Simulation summary

stannite-type Cu$_2$HgSiTe$_4$ / r²SCAN / G 24 GPa / elastic modulus 63 GPa
Zn$_2$Be$_3$Te$_5$ in P2$_1$ / r²SCAN / G 34 GPa / elastic modulus 85 GPa
MgMnHfO$_4$ in P4$_1$22 / r2SCAN+U / G 62 GPa / elastic modulus 163 GPa
LuTa$_5$C$_6$ in C2/m / r²SCAN / G 222 GPa / elastic modulus 535 GPa
ZrSb$_2$O$_7$ in C2/c / r²SCAN / G 91 GPa / elastic modulus 229 GPa
La$_2$Zn$_{17}$ in R$\bar{3}$m / r²SCAN / G 61 GPa / elastic modulus 148 GPa
CsGaSe$_2$-mC16 in C2/c / r2SCAN+rVV10 / G 8 GPa / elastic modulus 20 GPa
Pt$_2$Ga$_2$Al in P3m1 / r2SCAN+rVV10 / G 66 GPa / elastic modulus 175 GPa
CsYSc$_4$Zr$_2$N$_8$ in R$\bar{3}$m / PBEsol / G 107 GPa / elastic modulus 264 GPa
ScNiAl in Pnma / r²SCAN / G 41 GPa / elastic modulus 111 GPa
Ca$_3$GeTe$_4$ in R3m / r2SCAN+rVV10 / G 23 GPa / elastic modulus 57 GPa
SmCuAl3 in P4/nmm / r²SCAN / G 52 GPa / elastic modulus 131 GPa